First-principles data

At the r2SCAN+rVV10 level, Ag<sub>2</sub>SiTe<sub>4</sub>Zn in I-4 shows an Ag 4d orbital occupancy per atom of 9.9, a band center ε_4d − E<sub>VBM</sub> of occupied Ag states of -3.93 eV, a Zn 3d orbital occupancy per atom of 10, a band center ε_3d − E<sub>VBM</sub> of occupied Zn states of -7.21 eV, a Si 3p orbital occupancy per atom of 2.5 and a Te 5s orbital occupancy per atom of 1.8.
At the r2SCAN shifted to the HSE06 gap level, Al<sub>2</sub>BeS<sub>4</sub> in I-42m shows an index of refraction at 589 nm for light polarized perpendicular to the c-axis of 2.23 and a RI at 589 nm (along c) of 2.25.
At the r2SCAN meta-GGA level, AgPd<sub>12</sub>Sn<sub>3</sub> in P4/mmm shows a real part ε<sub>1</sub> of the complex permittivity for 633 nm light of -8.9 and an absorptive part ε<sub>2</sub> of the complex permittivity for 633 nm light of 23.
According to r2SCAN meta-GGA, AmO<sub>6</sub>Sr<sub>2</sub>V in Fm-3m has a modulus of the vanadium nuclear quadrupole coupling e²Qq/h of 2.73 MHz, a V NQR frequency ν<sub>NQR</sub> (highest line) of 0.584 MHz, an O-site V<sub>zz</sub> of 1.43 ×10²¹ V/m², an EFG asymmetry (O) of 0.00, a modulus of the oxygen nuclear quadrupole coupling e²Qq/h of 0.882 MHz and an O NQR frequency ν<sub>NQR</sub> (highest line) of 0.265 MHz.